Simulation summary

two-atom system of uncharged V and Sb in free space, lowest-energy state found, zero impact parameter, as a function of c.m. collision energy by scalar-relativistic Hartree-Fock (remark: not checked against measurements) -> closest-approach distance at 1 eV 2.270 Å, closest-approach distance at 3 eV 2.063 Å, closest-approach distance at 10 eV 1.755 Å, closest-approach distance at 30 eV 1.451 Å, closest-approach distance at 100 eV 1.141 Å, closest-approach distance at 300 eV 0.861 Å
two-atom system of uncharged Ru and Pt in free space, lowest-energy state found, zero impact parameter, as a function of c.m. collision energy by scalar-relativistic LDA (remark: not checked against measurements) -> closest-approach distance at 300 eV 0.960 Å, closest-approach distance at 1000 eV 0.732 Å, closest-approach distance at 3000 eV 0.538 Å
isolated system of two neutral niobium atoms, lowest-energy state found, zero impact parameter, as a function of c.m. collision energy by scalar-relativistic r2SCAN (remark: not checked against measurements) -> closest-approach distance at 1000 eV 0.661 Å, closest-approach distance at 3000 eV 0.4704 Å
two-atom system of uncharged Ar and Mn in free space, lowest-energy state found, zero impact parameter, as a function of c.m. collision energy by scalar-relativistic PBE0 (remark: not checked against measurements) -> closest-approach distance at 1000 eV 0.4802 Å, closest-approach distance at 3000 eV 0.3211 Å
two-atom system of uncharged Br and Zr in free space, lowest-energy state found, zero impact parameter, as a function of c.m. collision energy by scalar-relativistic MP2 (remark: not checked against measurements) -> closest-approach distance at 3000 eV 0.4495 Å
two-atom system of uncharged Rh and Ag in free space, lowest-energy state found, zero impact parameter, as a function of c.m. collision energy by scalar-relativistic MP2 (remark: not checked against measurements) -> closest-approach distance at 1 eV 1.974 Å, closest-approach distance at 3 eV 1.871 Å, closest-approach distance at 10 eV 1.664 Å, closest-approach distance at 30 eV 1.436 Å, closest-approach distance at 100 eV 1.173 Å, closest-approach distance at 300 eV 0.928 Å
two-atom system of uncharged Ca and Te in free space, lowest-energy state found, zero impact parameter, as a function of c.m. collision energy by scalar-relativistic LDA (remark: not checked against measurements) -> closest-approach distance at 1000 eV 0.605 Å, closest-approach distance at 3000 eV 0.4139 Å
two-atom system of uncharged As and Os in free space, lowest-energy state found, zero impact parameter, as a function of c.m. collision energy by scalar-relativistic PBE0 (remark: not checked against measurements) -> closest-approach distance at 1000 eV 0.673 Å, closest-approach distance at 3000 eV 0.4984 Å
two-atom system of uncharged F and I in free space, lowest-energy state found, zero impact parameter, as a function of c.m. collision energy by scalar-relativistic Hartree-Fock (remark: not checked against measurements) -> closest-approach distance at 1 eV 1.591 Å, closest-approach distance at 3 eV 1.505 Å, closest-approach distance at 10 eV 1.354 Å, closest-approach distance at 30 eV 1.175 Å, closest-approach distance at 100 eV 0.951 Å, closest-approach distance at 300 eV 0.720 Å
two-atom system of uncharged Ca and Sc in free space, lowest-energy state found, zero impact parameter, as a function of c.m. collision energy by scalar-relativistic MP2 (remark: not checked against measurements) -> closest-approach distance at 1 eV 2.583 Å, closest-approach distance at 10 eV 1.603 Å, closest-approach distance at 30 eV 1.285 Å, closest-approach distance at 100 eV 0.960 Å, closest-approach distance at 300 eV 0.719 Å, closest-approach distance at 1000 eV 0.481 Å
two-atom system of uncharged Ne and Rb in free space, lowest-energy state found, zero impact parameter, as a function of c.m. collision energy by scalar-relativistic CCSD(T) (remark: not checked against measurements) -> closest-approach distance at 1 eV 2.155 Å, closest-approach distance at 3 eV 1.867 Å, closest-approach distance at 10 eV 1.546 Å, closest-approach distance at 30 eV 1.230 Å, closest-approach distance at 100 eV 0.906 Å, closest-approach distance at 300 eV 0.681 Å
an isolated pair of neutral Xe and Hf atoms, lowest electronic state found, head-on collision, by centre-of-mass energy by scalar-relativistic LDA (remark: not checked against measurements; lacks spin-orbit coupling, which matters here) -> closest-approach distance at 1 eV 2.422 Å, closest-approach distance at 3 eV 2.192 Å, closest-approach distance at 10 eV 1.897 Å, closest-approach distance at 30 eV 1.601 Å, closest-approach distance at 100 eV 1.279 Å